First-principles data

1. PdPbF6 in R-3: HSE06 hybrid DFT (remark: doubtful: it relaxed to a cell whose proportions differ from the given one's by over 8%) mean electron mass 0.85 m_e
2. Ba2Zn2SiPb in P-6m2: mBEEF energy of formation -0.5 eV/atom
3. AlBN2 in R3m, +1.6% [0001] uniaxial strain: r2SCAN meta-GGA lattice constant a 2.846 Å, lattice constant c 14.19 Å, density 3.293 g/cm³, mean distance to the nearest neighbour 1.652 Å, shortest distance from Al to its first shell of neighbours 1.806 Å, longest distance from Al to its first shell of neighbours 1.898 Å
4. Ga4AlSb4As in Imm2: rMS-RPBEl calculated smallest direct gap 0.218 eV